| formula | space group | system | theory | remark | ⁶⁹Ga principal hyperfine coupling constant (smallest in magnitude) [MHz] | ⁶⁹Ga A-tensor eigenvalue of intermediate magnitude [MHz] | gallium-69 hyperfine parameter along the principal axis of strongest coupling [MHz] |
|---|---|---|---|---|---|---|---|
| β-gallium(III) oxide | - | Li_Ga–v_O center, charge +1, spin 1/2, on the Ga site with 4 O at a mean 1.84 Å and the O site with 3 Ga at a mean 1.91 Å, about C1 symmetry, nucleus: Ga with 4 O at 1.83 to 1.89 Å, 1.89 Å from the atom with the most spin | HSE06 hybrid DFT | the isotropic part lacks core polarization | -73.4 | -76.2 | -78.7 |
| wurtzite GaN | P63mc | Al on Ga's site next to Li on Ga's site, charge 0, spin 1, about C1 symmetry, nucleus: Ga with 4 N at 1.93 to 1.95 Å, 1.95 Å from the atom with the most spin, the lower in isotropic coupling's size of 2 such | HSE06 hybrid DFT | the isotropic part lacks core polarization | -48.9 | -49.9 | -51.3 |
| low quartz (silicon dioxide) | - | Ga_Si–Zr_Si center, charge 0, spin 1/2, about C1 symmetry, nucleus: Ga with 4 O at 1.75 to 1.93 Å, part of the defect, 1.93 Å from the atom with the most spin | HSE06 hybrid DFT | HSE06, which gave the structure, may spread the hole too far; the isotropic part lacks core polarization | -71.4 | -72.9 | -75.7 |
| zinc-blende GaAs | F-43m | B on Ga's site next to O on As's site, charge 0, spin 1/2, about C3v symmetry, nucleus: Ga with 4 As at 2.45 to 2.46 Å, 6.51 Å from the atom with the most spin, mean of 3 alike | HSE06 hybrid DFT | this charge is never the stable one; the isotropic part lacks core polarization | 21.7 | 21.7 | 23.3 |
| α-aluminum oxide | R-3c | C_O–Ga_Al center, charge +3, spin 1/2, about C1 symmetry, nucleus: Ga with 5 O at 1.91 to 2.05 Å and 1 C at 2.12 Å, part of the defect, 2.12 Å from the atom with the most spin | HSE06 hybrid DFT | the isotropic part lacks core polarization | 76.6 | 79.0 | 135 |
| zincblende gallium(III) phosphide | - | v_P–H_i center, charge +1, spin 1/2, about Cs symmetry, nucleus: Ga with 3 P at 2.34 to 2.37 Å, with the most spin | HSE06 hybrid DFT | this charge is never the stable one; the isotropic part lacks core polarization | 1109 | 1113 | 1323 |